DFT results

When the reaction O-Y(MeCp)2* + H2O → O-Y(MeCp)(OH)* + MeCpH (co-reactant's ligand exchange; following O-H* + Y(MeCp)3 → O-Y(MeCp)2* + MeCpH; the grafted Y is bonded to one O and one OH of the surface) on (101)-oriented alpha-cristobalite SiO₂ with a silanol number of 4.9 OH/nm2 (all single silanols) (1.63 nm² cell) is calculated with transition-state theory on HSE06-D3(BJ)//r²SCAN+rVV10 (remark: r2SCAN+rVV10 missed its lab check on barriers; the products lie above the transition state), the log10 of the barrier-crossing rate in s⁻¹ per vacant site from the gas phase at 200 °C and 1 Torr is 3.5, the log10 of the barrier-crossing rate in s⁻¹ per vacant site from the gas phase at 300 °C and 1 Torr is 3.3, the log10 of the barrier-crossing rate in s⁻¹ per vacant site from the gas phase at 400 °C and 1 Torr is 3.1, the log10 of the rate constant (s⁻¹) for reaction from the adsorbed state at 100 °C is 1.2, the log10 of the rate constant (s⁻¹) for reaction from the adsorbed state at 200 °C is 3.5 and the log10 of the rate constant (s⁻¹) for reaction from the adsorbed state at 300 °C is 5.0.